Task: estimate the HSE06 result for InGa₃P₃As (R3m).
Answer: lattice parameter along the a axis 3.970 Å, lattice parameter c 39.20 Å, crystal density 4.580 g/cm³, mean nearest-neighbour (NN) spacing 2.411 Å and min. internuclear distance 2.370 Å

Task: estimate the r2SCAN result for Pb substituting for Ta in D022 TaAl3 (I4/mmm) (1 in 9).
Answer: lattice parameter along the a axis 3.888 Å, lattice parameter c 8.535 Å, average distance from the dopant site to its 12 nearest neighbors 2.945 Å and volume change per atom 3.107 %

Q: What does HSE06 give for the point defect Sb_{Mg} in wurtzite-derived Mg₂PN₃ (25% Sb)?
A: The lattice parameter along the a axis is 9.756 Å, the b lattice parameter is 5.946 Å, the lattice parameter c is 4.965 Å, the average distance from the dopant site to its 4 nearest neighbors is 2.513 Å and the volume change per atom is 11.46 %.

Task: estimate the r2SCAN result for the point defect Pd_{Co} in Co₂AlSi₂ (P3̄m1) (1 in 12).
Answer: lattice parameter along the a axis 3.920 Å, lattice parameter c 4.616 Å, average distance from the dopant site to its 11 nearest neighbors 2.556 Å and volume change per atom 2.102 %